ZrWC2 (11-20) surface (P-6m2), 9.1 Å thin film by DFT (PBEsol) -> mean nearest-neighbour (NN) spacing 2.127 Å, z_max − z_min of the slab's atomic positions 7.926 Å, minimum atomic pair distance r_min 1.985 Å
GeBi2SeTe3 (R3m), ultrathin sheet, layer number N = 1 by rev-vdW-DF2 -> mean nearest-neighbour (NN) spacing 2.969 Å, geometric thickness (center to center of the outermost atoms) 11.10 Å, cell length a 4.236 Å
Ag2Se (P212121), (001) surface, 7.7 Å film by DFT (PBE) -> mean nearest-neighbour (NN) spacing 2.564 Å, z_max − z_min of the slab's atomic positions 6.594 Å, minimum atomic pair distance r_min 2.530 Å
ScZnInO4 (11-20) surface (R3m), 5.2 Å thin film by DFT (PBE) -> mean nearest-neighbour (NN) spacing 1.979 Å, z_max − z_min of the slab's atomic positions 3.565 Å, minimum atomic pair distance r_min 1.890 Å